Within r²SCAN+rVV10, SiH2(NHtBu)2 adsorbed on Si(111), with one CH3 on each top Si atom (molecularly adsorbed at 0.65 per nm²) is found to have an E$_{def}$,surf of 0.01 eV, a distortion energy of the adsorbate, E$_{dist}$,ads of 0.01 eV, an interaction energy of the strained adsorbate and surface in the distortion/interaction analysis of -0.51 eV and a nonlocal dispersion component of E$_{ads}$ of -0.39 eV.
Within CCSD(T)//ωB97X-D3(BJ), the gas-phase dissociative electron attachment e⁻ + InH(OMe) → InH + OCH3⁻ (remark: not checked against measurements) is found to have a thermodynamic energy threshold E$_{thr}$ at 0 K of 0.28 eV.
Mo on As's site in monoclinic As2Se3 (space group P21/c) (on the 4e site with 3 Se neighbours at a mean 2.43 Å) was studied in HSE06 (remark: a lower state may be missing), where its ZPL energy for electron capture by the +1 charge state equals 1.53 eV, its reorganization energy for electron capture by the q = +1 defect equals 0.39 eV, its average phonon energy ⟨ħω⟩ for electron trapping at a defect of charge +1 equals 22 meV, its lower limit of the Huang-Rhys parameter for electron capture at q = +1 equals 17.7, its classical NMP barrier (e⁻ capture, initial charge state +1) equals 0.82 eV and its emission peak energy for radiative electron capture in charge state +1 equals 1.13 eV.
N on O's site next to interstitial Li in beta-Ga2O3 (space group C2/m) (in its lowest form at each charge) was studied in HSE06 (remark: not checked against measurements), where its lowest eigenvalue of the elastic dipole tensor in charge state 0 (positive for lattice expansion) equals 3.7 eV, its second-largest principal component of the elastic dipole tensor for charge state 0 (positive if the defect expands the lattice) equals 7.7 eV and its P$_1$ in the 0 charge state (elastic dipole principal values ordered P$_1$ ≥ P$_2$ ≥ P$_3$, positive for dilatation of the crystal) equals 15.5 eV.
layered hexagonal Al$_{0.83}$Sc$_{0.17}$N doped with 16.7 cat% Gd, held flat (zero external stress, random alloy modelled by one Al$_{32}$Sc$_8$Gd$_8$N$_{48}$ SQS) was studied in r²SCAN+rVV10, where its ECN of Al equals 4.1, its average first-shell bond length of Al equals 1.967 Å, its ECN of Gd equals 4.8, its average first-shell bond length of Gd equals 2.265 Å, its ECN of Sc equals 4.7 and its average first-shell bond length of Sc equals 2.114 Å.
the gas-phase abstraction pathway from Zn(C$_2$H$_5$)$_2$ + OH to Zn(C$_2$H$_4$)(C$_2$H$_5$) + H$_2$O was studied in r²SCAN-D4//ωB97X-D3(BJ), where its Δ$_r$H(298 K) equals -110.7 kJ/mol.
Within DD-PBE0 on HSE06 geometries, a vacancy–magnesium defect pair ($\mathrm{Vac_{Zn}}$–$\mathrm{Mg_{Zn}}$) in wurtzite zinc oxide (charge +1, spin 3/2, about Cs symmetry, nucleus: Zn with 4 O at 1.94 to 2.01 Å, 3.97 Å from the atom with the most spin, mean of 2 alike) (remark: the isotropic part lacks core polarization) is found to have an isotropic hyperfine coupling constant of ⁶⁷Zn of -6.16 MHz and a ⁶⁷Zn anisotropic hyperfine constant b (A∥ = a + 2b) of -0.61 MHz.
A surface O atom (bonded to 3 Al; accepting an H bond from O; 2.9 Å below the adsorbate-free surface's top heavy atom) beside intact adsorbed TiI4 on amorphous Al$_2$O$_3$ surface at a coverage of 7.2 OH per nm² (adsorbate coverage of 0.90 per nm²) was studied in r²SCAN ΔSCF on r²SCAN+rVV10 geometries (remark: its lab check passed, but had no case like this; one small patch, and a learned potential made the glass; the surface is metastable, as it has a lower form; partly dissociated, with a bond stretched by over 18%; a bond of the surface opens), where its O 1s core ionization energy (relative to the vacuum level of the surface with no adsorbate, calibrated using one experimental peak) equals 535.95 eV, its E$_B$(O 1s) − E$_B$(substrate O 1s) equals -0.08 eV, its initial-state part of BE(O 1s) − BE(substrate O 1s) equals -0.04 eV and its final-state (screening) contribution to the O 1s binding energy shift from the substrate line equals -0.04 eV.
Within transition-state theory on PBE0-D3(BJ), the gas-phase reaction MoI4 + SiH4 → MoHI3 + SiH3I (remark: not checked against measurements; oxidative addition wasn't searched) is found to have a log10 of the rate per molecule in s⁻¹ at a co-reactant partial pressure of 100 Pa and 200 °C of -5.1, a log10 of the rate per molecule in s⁻¹ at a co-reactant partial pressure of 100 Pa and 300 °C of -3.6 and a log10 of the rate per molecule in s⁻¹ at a co-reactant partial pressure of 100 Pa and 400 °C of -2.6.
Within PBEsol + Landauer transport, aluminum replacing nickel at a Σ5 (210)[001] symmetrical tilt boundary in CsCl-structured NiAl (GB solute coverage = 2.73 atoms nm⁻²) (remark: the same calculation in r2SCAN missed its lab check on pure metals' clean boundaries; may not be converged) is found to have a solute contribution to the specific grain boundary resistance of 0.153 fΩ m², an ASR (area-specific resistance) of 0.936 fΩ m², an average probability of electron reflection of 48.9 % and a specific Landauer conductance (per unit area) of 0.5226 ×10¹⁵ S/m².
the reaction CNH* → NH* + C* on Si-terminated C54-TiSi2(111) was studied in rev-vdW-DF2 (remark: the surface itself rearranges), where its breaking C-N bond distance at the TS equals 1.97 Å, its magnitude of the imaginary vibrational wavenumber at the saddle point, slab kept rigid equals 313 cm⁻¹, its q$_{Bader}$(ads) at the TS equals -2.74 e and its ZPE correction to the forward barrier equals -0.07 eV.
Within a collision-limit estimate on ωB97M(2)//PBE0-D3(BJ), the gas-phase reaction HfMe(OMe)3 → Hf(OMe)3 + Me (remark: not checked against measurements) is found to have a maximum possible log10 k∞ at 200 °C, k∞ in s⁻¹ of -15.9, a maximum possible log10 k∞ at 300 °C, k∞ in s⁻¹ of -9.6 and a maximum possible log10 k∞ at 400 °C, k∞ in s⁻¹ of -5.2.
Interstitial C in beta-Si3N4 (space group P63/m) (charge +4) was studied in r2SCAN, where its q$_{Bader}$(N) for one atom 1.3 Å from the defect center equals -1.80 e, its q$_{Bader}$(N) averaged over 2 atoms 1.4 Å from the defect center equals -1.87 e, its q$_{Bader}$(Si) averaged over 2 atoms 2.2 Å from the defect center equals 3.05 e, its q$_{Bader}$(Si) averaged over 2 atoms 2.6 Å from the defect center equals 3.06 e, its q$_{Bader}$(Si) averaged over 2 atoms 2.8 Å from the defect center equals 3.07 e and its q$_{Bader}$(N) averaged over 2 atoms 2.8 Å from the defect center equals -2.30 e.
Within BEEF-vdW on rev-vdW-DF2 geometries, an ordered monolayer of the thiol C8H18S (R-SH → RS* + ½ H2, R = octyl) on clean copper (100) surface (packing density 4.51 molecules/nm², 2 per supercell) (remark: not checked against measurements) is found to have a Φ$_{bare}$ of 4.73 eV.
Ru(EtCp)2 adsorbed on bare AlN(10-10) (coverage 0.59 per nm², intact) was studied in r²SCAN+rVV10 (remark: partly dissociated, with a bond stretched by over 18%), where its d$_{min}$(Ru_ads-Al_surf) equals 2.63 Å, its d$_{min}$(C_ads-N_surf) equals 1.47 Å, its largest change in Ru-C bond length on adsorption equals 0.513 Å, its largest change in C-H bond length on adsorption equals 0.119 Å and its largest C-C bond length change upon adsorption equals 0.088 Å.
A Ga atom (neighbours O at 1.81, 1.91 and 1.96 Å; nearest metal Zn at 3.05 Å; 1.8 Å from the defect) with the most spin in its sphere at an O vacancy (charge +1; the missing O was bonded to 2 Ga and 1 Zn; nearest metals Ga at 1.8 Å, Zn at 2.0 Å, Ga at 2.6 Å, Ga at 3.0 Å and Zn at 3.5 Å) in amorphous InGaZnO4 (cooled at 3 K/ps) was studied in LAK on r²SCAN geometries (remark: not checked against measurements; a learned potential made the glass; the isotropic part lacks core polarization; this form is never the stable one in HSE06), where its A$_{iso}$(⁶⁹Ga) equals 2774 MHz, its ⁶⁹Ga principal hyperfine coupling (smallest in magnitude) equals 2697 MHz, its principal ⁶⁹Ga hyperfine coupling constant of intermediate magnitude equals 2697 MHz and its ⁶⁹Ga hyperfine coupling A$_{zz}$ (largest-magnitude principal value) equals 2927 MHz.